Calculated properties

Crystal  Space group  Functional  K_0 [GPa]
Co₃Pd  R-3m  EAM (force field)  177
Cs₂NaInF₆  Fm-3m  DFT-PBEsol  38
Ba2ZrTiO6  P4mm  DFT-PBE  134
ordered In₀.₅Al₀.₅P₀.₇₅As₀.₂₅  Pm  r2SCAN+rVV10  77